First-principles data

With r2SCAN-D4//ωB97X-D3(BJ), we obtain for gaseous NbF3⁻ (doublet, anion of: niobium trifluoride) (remark: a ground state's spin is unsure) an electronic energy difference E(quartet) − E(doublet) of -0.07 eV. Calculations on an unsupported Ø 0.46 nm nanowire with [10-10] axial orientation, made of TaN (P-6m2, No. 187) (8 atoms/cell, cell formula Ta4N4) with PBEsol on rescaled r2SCAN geometries (remark: this method missed its lab check on elements' work functions; partly reconstructed from the ideal cut; counted from a Fermi level inside its gap) yield a WF of 4.06 eV. Calculations on interstitial molybdenum (Mo_i) in Si with DD-RSH-CAM (remark: a lower state may be missing; this method missed its lab check on levels) yield a zero-phonon energy for electron capture at a centre of charge +1 of 0.79 eV, a dFC (electron capture, initial charge state +1) of 0.09 eV, a mean phonon energy of the q → q − 1 electron-capture transition with q = +1 of 37 meV, a lower limit on the Huang–Rhys factor for electron capture by a center of charge +1 of 2.4, a classical ΔEb for nonradiative electron capture at charge +1 of 1.38 eV and a PL peak position for radiative electron capture by the +1 charge state of 0.70 eV. With B2GP-PLYP-D3(BJ)//ωB97X-D3(BJ), we obtain for the reaction SnF(NH2)3(g) + e⁻ → Sn(NH2)3(g) + F⁻(g) (remark: not checked against measurements) a thermochemical threshold Eth(0 K) of 1.62 eV. With LAK on r2SCAN geometries, we obtain for a Ga atom (neighbours O at 1.83, 1.85, 1.86 and 1.87 Å; nearest metal Ga at 3.09 Å; 4.55 Å from the defect) at an O vacancy (charge +1; the missing O was bonded to 3 Ga; nearest metals Ga at 1.6 Å, Ga at 1.9 Å, Ga at 2.3 Å, Ga at 3.0 Å and Ga at 3.7 Å) in amorphous Ga2O3 (remark: not checked against measurements; a learned potential made the glass; the isotropic part lacks core polarization; this form is never the stable one in HSE06) a ⁶⁹Ga isotropic hyperfine coupling constant of 45.2 MHz, a ⁶⁹Ga hyperfine tensor principal component with the smallest absolute value of 42.3 MHz, a principal value of A(⁶⁹Ga) with the second-largest magnitude of 42.6 MHz and a largest-magnitude ⁶⁹Ga A-tensor principal component of 50.6 MHz. With HSE06 on r2SCAN geometries, we obtain for an O atom (bonded to 1 In and 3 Zn; 3.26 Å from the defect) at an O vacancy (charge +2; the missing O was bonded to 2 In and 2 Zn; nearest metals In at 1.8 Å, Zn at 2.2 Å, Zn at 2.5 Å, In at 2.9 Å and Zn at 3.2 Å) in a-InZnO (In:Zn = 1:5) (remark: such values missed their lab check; a learned potential made the glass) a ¹⁷O quadrupolar coupling constant C_Q of 3.52 MHz. Calculations on the gas-phase dissociative ionization e⁻ + MgCp(NHMe) → MgCp + NHMe⁺ (rearranged) + 2 e⁻ with r2SCAN-D4//ωB97X-D3(BJ) (remark: not checked against measurements) yield a thermochemical threshold Eth(0 K) of 9.07 eV. With DD-r2SCAN + one-dimensional multiphonon theory with HSE06 coupling, we obtain for a tin–vacancy defect pair (Sn_Si–V_O) in α-quartz SiO2 (P3_221, No. 154) (net magnetization 0 μB (q = 0), 1 μB (q = -1)) (remark: from an extrapolated curve; such values missed their lab check badly, and real capture can be far faster) an electron-capture cross section of the 0 charge state at 300 K, direct multiphonon process of 6.9e-15 cm². With PBEsol on rescaled r2SCAN geometries, we obtain for H trapped at a vacancy in Pd (Fm-3m) (H next to 3 Pd, including the vacancy's formation, H taken from H2 gas) (remark: not checked against measurements; run without spin, though r2SCAN would give the crystal moments) a dissolution energy neglecting zero-point vibrations of 0.95 eV and an E_sol incl. r2SCAN ZPE of 0.99 eV. With HSE06, we obtain for a scandium-for-titanium substitution (Sc_Ti) in rutile TiO2 a minimum Sc–O interatomic distance in charge state +1 of 1.97 Å, a Δr(Sc) from the lattice site, q = +1 of 0.30 Å, a minimum Sc–O interatomic distance in charge state -1 of 2.07 Å and a Δr(Sc) from the lattice site, q = -1 of 0.00 Å. With r2SCAN+rVV10, we obtain for antipolar orthorhombic (Pbca) ZrO2 with Al on 6.25% of cation sites, compensating vacancies on 1.56% and uncompensated vacancies on 1.56% of O sites (cell and ions relaxed to zero stress, single Zr30Al2O62 SQS cell) a cell volume per cation of 33.22 Å³. With PBEsol on rescaled r2SCAN geometries, we obtain for a pair of Ti atoms, each substituting for Mo, in Mo (Im-3m, No. 229) (cell with 108 lattice sites, actual separation 4.47 Å, nominal site separation 4.46 Å, 2 mutual host neighbours) (remark: the same calculation in r2SCAN missed its lab check on indium's pairs in Cu and Ag) a binding energy of the complex (positive if association is favoured) of -0.045 eV. Calculations on the surface reaction W(OH)Cl4_ads → WCl4_ads + OH_ads on tetragonal WSi2(112), Si termination with RPBE//rev-vdW-DF2 (remark: the surface itself rearranges; a reactant or product has no intact minimum) yield an ETS − EIS, with the adsorbed reactant as initial state of 0.22 eV. Calculations on two H trapped at one O vacancy in amorphous In–Ga–O with an In:Ga cation ratio of 3:1 (site mean) with r²SCAN (remark: a learned potential made the glass; not checked against measurements; in r2SCAN it would probably ionise first at some sites) yield a lowest elementary-step migration energy of metal-bound H to another metal, charge 0 of 0.78 eV. With DD-PBE0 on HSE06 geometries, we obtain for interstitial titanium (Ti_i) in m-HfO2 (charge +3, spin 1/2, about C1 symmetry, nucleus: Hf with 7 O at 1.99 to 2.34 Å and 1 Ti at 2.57 Å, 2.57 Å from the atom with the most spin) (remark: hardly checked against measurements for such a metal; the isotropic part lacks core polarization) an A_iso(¹⁷⁷Hf) of 3.24 MHz and a ¹⁷⁷Hf dipolar HFC A_dip (A∥ = A_iso + 2A_dip) of 5.04 MHz. Calculations on the reaction SiIN(C(CH3)(NCH3))(CH3)* → Me-amd* + SiI* on Co/Si-terminated CoSi(100) (Me-amd: N,N'-dimethylacetamidinate) with harmonic transition-state theory on r2SCAN+rVV10//rev-vdW-DF2 (remark: the same calculation in rev-vdW-DF2 missed its lab check on barriers; an adsorbate has partly split; close to its periodic image, so may depend on the cell's size; the slab's lower magnetic state isn't used) yield a log10(kf/s⁻¹) at 200 °C of 11.3, a log10(kf/s⁻¹) at 300 °C of 11.5 and a log10(kf/s⁻¹) at 400 °C of 11.6. Calculations on CH/Pt(111) with RPBE//rev-vdW-DF2 (remark: the same calculation in rev-vdW-DF2 missed its lab check) yield an E_f (vs. CH4(g), H2(g)) of 0.98 eV. With r2SCAN+rVV10, we obtain for Ag adatom on free-standing 1H-MoSe2 monolayer with a MoSe_3 vacancy cut from the upper face, one Mo removed with three of its Se neighbours (adsorption minimum, atom coming from beneath the sheet) a q_Bader(Ag) of 0.16 e, an Ag magnetic moment (Hirshfeld) of 0.03 Bohr magnetons, a total magnetisation of 1 Bohr magnetons, a nearest-neighbor Ag–Se distance of 2.74 Å and a nearest-neighbor Ag–Mo distance of 2.79 Å. Calculations on gaseous Si(O)H2 (name: dihydridooxosilicon) with ωB97M-V//ωB97X-D3(BJ) (remark: the ion is at best metastable) yield an energy of the relaxed cation relative to the cation at the neutral geometry of -0.32 eV. Calculations on electron-impact ion-pair formation from gas-phase BH(NH3) giving B(NH3)⁺ and H⁻ with PBE0-D3(BJ)//ωB97X-D3(BJ) (remark: not checked against measurements; a ground state's spin is unsure) yield a thermochemical threshold Eth(0 K) of 8.97 eV. With r2SCAN ΔSCF on r2SCAN+rVV10 geometries, we obtain for a surface Al atom (bonded to 5 O; 1.3 Å below the adsorbate-free surface's top heavy atom) beside intact adsorbed SnBr4 on hydroxylated α-Al2O3(0001) (15.3 bridging OH/nm²) (0.73 nm⁻² coverage) (remark: its lab check passed, but had no case like this; its calibration, in a metal, may not carry over; a bond of the surface opens) an Al 2p3/2 core-electron binding energy (CEBE) from the adsorbate-free substrate's vacuum level on a scale anchored to one measured line of 78.01 eV. Calculations on an O atom (bonded to 2 Si at 1.56 to 1.75 Å with an angle of 136°; 2.3 Å from the defect's centre; 3.1 Å into the amorphous SiO2 from the interface) at interstitial H (charge -1; 4.5 Å into the amorphous SiO2 from the interface) in a stack of SiO2 on Si(001) (model 3) with r2SCAN ΔSCF on HSE06 geometries (remark: atoms' shifts narrowly missed their lab check; one small model of the interface) yield an O 1s core-level shift (CLS) referenced to the same atom in the defect-free cell of -2.68 eV. With PBEsol (partly with r2SCAN force constants) + T-matrix and Boltzmann transport, we obtain for interstitial arsenic (As_i) in zinc-blende SiC (charge state +5, free-carrier scattering neglected) (remark: the same calculation in r2SCAN missed its lab check on dopants that give free carriers; the defect's scattering is probably a little low; may not be converged in the phonon mesh) a phononic thermal conductivity at 300 K with 1 × 10¹⁷ defects per cubic centimeter of 479 W m⁻¹ K⁻¹, a kL (300 K, defect conc. 1e18 cm⁻³) of 449 W m⁻¹ K⁻¹, a kL (300 K, defect conc. 1e19 cm⁻³) of 324 W m⁻¹ K⁻¹ and a lattice thermal conductivity at 300 K for a defect concentration of 1 × 10²⁰ cm⁻³ of 152 W m⁻¹ K⁻¹. With CCSD(T)//ωB97X-D3(BJ), we obtain for electron-impact cracking of HfClBr gas to HfCl⁺ + Br + 2e⁻ (remark: not checked against measurements) a thermochemical threshold Eth(0 K) of 11.53 eV.